Crystal & Symmetry & Method & Average effective mass of holes [m₀] & experiment \\
\hline
C5 Ca3 Mn2 N10 & C2/m & r2SCAN+rVV10, without spin-orbit coupling, averaged at 300 K, over all directions & 3.04 & - \\
silicon carbide & Aem2 & r2SCAN, averaged at 300 K, over all directions & 0.92 & SiC (4H, P63mc): hole mass = 1 m_e (300 K) \\
Cs5AuI4 & C2/m & r2SCAN+rVV10, without spin-orbit coupling, averaged at 300 K, over all directions & 4.42 & - \\
As1 S3 & I2$_{1}$3 & r2SCAN+rVV10, without spin-orbit coupling, averaged at 300 K, over all directions & 2.92 & - \\
lead gallium fluoride (PbGaF$_{7}$) & P2$_{1}$/c & r2SCAN+rVV10, averaged at 300 K & 19.51 & - \\
quartz-type gallium orthoarsenate & - & r2SCAN+rVV10, averaged at 300 K & 12.67 & - \\
F1 Ga1 H2 O2 & P2$_{1}$2$_{1}$2$_{1}$ & r2SCAN, averaged at 300 K, over all directions & 5.19 & - \\
cadmium hydroxyfluoride & Pnma & r2SCAN+rVV10, averaged at 300 K & 1.81 & - \\
quicklime & - & r2SCAN, averaged at 300 K, over all directions & 1.41 & - \\
Zn8Ge6IrNbO24 & P-1 & r2SCAN, without spin-orbit coupling, averaged at 300 K, over all directions & 7.91 & - \\
As2 Be1 O6 & C2/c & r2SCAN+rVV10, averaged at 300 K & 3.18 & - \\
barium lead sulfide (BaPbS$_{2}$) & Amm2 & r2SCAN+rVV10, without spin-orbit coupling, averaged at 300 K, over all directions & 0.64 & - \\
Mo1 Na4 O4 Te1 & P$\bar{4}$2m & r2SCAN+rVV10, without spin-orbit coupling, averaged at 300 K, over all directions & 1.36 & - \\
Bi2 C2 K2 O13 Rb2 Si2 & C2 & r2SCAN, without spin-orbit coupling, averaged at 300 K, over all directions & 3.28 & - \\
orthorhombic potassium niobium oxide & - & r2SCAN, without spin-orbit coupling, averaged at 300 K, over all directions & 1.89 & - \\
BeSiN2 & Pmc21 & r2SCAN, averaged at 300 K, over all directions & 1.72 & - \\
B1 aluminum nitride & - & r2SCAN+rVV10, without spin-orbit coupling, averaged at 300 K, over all directions & 0.98 & - \\
magnesium acetylide & P4$_{2}$/mnm & r2SCAN, averaged at 300 K, over all directions & 1.51 & - \\
BGSe & Pc & r2SCAN+rVV10, without spin-orbit coupling, averaged at 300 K, over all directions & 0.95 & - \\
Ge1 O6 Si2 & Pnma & r2SCAN+rVV10, averaged at 300 K & 1.91 & - \\
Na2SrTeI2 & Pmmn & r2SCAN+rVV10, without spin-orbit coupling, averaged at 300 K, over all directions & 0.94 & - \\
lithium copper aluminum sulfide (LiCuAl$_{2}$S$_{4}$) & I$\bar{4}$ & r2SCAN, averaged at 300 K, over all directions & 5.86 & - \\
BiGaF8 & C2/m & r2SCAN+rVV10, averaged at 300 K & 26.41 & - \\
Cs2PrTe2Br & P-3m1 & r2SCAN+rVV10, without spin-orbit coupling, averaged at 300 K, over all directions & 0.73 & - \\